Compound, Symmetry, Method, "r2SCAN-BTE phonon thermal conductivity at 300 K, maximised over all directions [W/m-K]"
Li1 O2 Sc1, "R3̄m, #166", r²SCAN, 6.03